compound	space group	method	result
Bi2Sb2STe5	P2/m	PET-MAD-S 1.6+D3(BJ) (machine-learned potential)	bulk modulus B 30 GPa
monoclinic IrZrTe4	P2/m	r2SCAN+rVV10	average volume per atom 28 Å³ per atom